When undoped BaZrO3 (cubic perovskite, Pm-3m) is measured, the band gap is 5.3 eV. According to DFT-HSE06, Cr substituting for Zr in cubic BaZrO3 (Pm-3m) (1 in 8) (remark: doubtful) has a calculated max. energy gap near EF of 2.068 eV.